Formula, Case, Theory, Remark, Shortest C-W bond length between adsorbate and surface [angstrom], Largest change in hafnium-carbon bond length on adsorption [angstrom], Largest change in carbon-hydrogen bond length on adsorption [angstrom]
"HfCp2Me2 adsorbed on W(110), with half a layer of O in threefold hollows (2×1)", "coverage 0.88 per nm², intact", r²SCAN+rVV10, "at best metastable, as a reacted form is lower in r2SCAN+rVV10", 2.31, 0.160, 0.017